DFT results

| Formula | Space group | Case | Functional | Remark | Result | measured |
|---|---|---|---|---|---|---|
| BBi<sub>12</sub>O<sub>20</sub> | I23, No. 197 | - | r²SCAN | - | net spin moment 0.03 Bohr magnetons per atom | - |
| Gd2Co2Al | Immm | - | r²SCAN | - | modulus of rigidity (G) 30 GPa; Young's modulus E 81 GPa | - |
| Co<sub>2</sub>FeY<sub>2</sub> | Immm, No. 71 | - | r²SCAN | - | maximum local magnetic moment 2.78 μ_B; magnetization 0.00 T; abs(P(E<sub>F</sub>)) 0.00 %; magnetic energy difference ΔE = E<sub>other</sub> − E<sub>FM</sub> (lowest-energy other order) -39 meV per magnetic atom | - |
| AlF<sub>5</sub>Tl<sub>2</sub> | P4/mmm, No. 123 | (110) facet | r2SCAN+rVV10 | - | surface formation energy 0.26 J m-2 | - |
| OV | Pmmn, No. 59 | (101) facet | r²SCAN | - | surface formation energy 1.40 J m-2 | - |
| La<sub>2</sub>O<sub>2</sub>Te | P-3m1, No. 164 | - | an optimally tuned hybrid with spin-orbit coupling | - | calculated electronic band gap 2.27 eV | - |
| AlHf<sub>2</sub>Tc | Fm-3m, No. 225 | - | r²SCAN | - | bulk modulus K 160 GPa | - |
| BeO<sub>2</sub>Zn | I-42d, No. 122 | temperature: 300, mass of: Be, mass: 24.3 | Boltzmann equation in r2SCAN, with Be's mass set to 24.3 | - | Tr(κ<sub>ph</sub>)/3 at T = 300 K from the phonon Boltzmann equation at the r2SCAN level, with one atomic species assigned a different mass 25.97 W/mK; maximum directional κ<sub>L</sub> at 300 K from the r2SCAN phonon Boltzmann transport equation with one element's mass modified 27.94 W/mK; smallest principal component of the lattice thermal conductivity tensor at 300 K from the Boltzmann transport equation with r²SCAN and a modified mass for one element 22.03 W/mK; κ<sub>lat</sub> anisotropy ratio (max/min) at 300 K from the r2SCAN phonon BTE with mass substitution on a single element 1.27; κ<sub>lat</sub> (avg., isotopically pure, 300 K, r2SCAN-BTE, mass of one element modified) 27.32 W/mK; average frequency-normalised phonon broadening at 300 K from Boltzmann transport in r2SCAN with a modified mass for one element 0.90 % | - |
| Ni<sub>2</sub>O<sub>4</sub>Ti | Cmmm, No. 65 | - | r²SCAN | - | enthalpy of formation -2.01 eV per atom | - |
| Hf7ZrO16 | I-4m2 | - | r2SCAN+rVV10 | - | cell volume per atom 11.0 Å³ per atom | - |
| La<sub>12</sub>Ni<sub>6</sub>Sb | Im-3, No. 204 | (110) facet, spin-paired calculation | r²SCAN | perhaps lowered by a distortion | surface formation energy 0.76 J m-2 | - |
| SbSiTe3 | No. 148 | - | rev-vdW-DF2 | - | enthalpy of formation -0.10 eV per atom | - |
| α-CsSb | - | - | HSE | - | calculated min. direct gap 1.11 eV; theoretical density 4.34 g/cc; ΔE vs. competing phases -49 meV atom⁻¹ | band gap = 0.8 eV, density = 4.58 g/cm³ (X-ray) |
| NaNbS2 | P63/mmc | temperature: 300, grain: 20, mass of: Na, mass: 63.5 | Boltzmann equation in r2SCAN, with Na's mass set to 63.5 | - | mean phonon thermal conductivity κ<sub>ph</sub> for 20 nm grains at 300 K from the Boltzmann transport equation with r2SCAN force constants and an altered mass for one atomic species 4.62 W/mK | - |
| KAlMo2O8 | P-3m1 | - | r2SCAN with independent particles and HSE06's gap | - | Abbe number 31.8; polarization-dependent absorption edge shift 0.10 eV; high-frequency dielectric constant ε<sub>∞</sub> in the independent-particle approximation 3.31; theoretical maximum solar cell efficiency for a film 500 nm thick 0.0 %; α at λ = 589 nm 0.00 per μm | - |
| P<sub>2</sub>Se<sub>6</sub>Sn | R3, No. 146 | - | TASK | - | calculated electronic band gap 1.36 eV | - |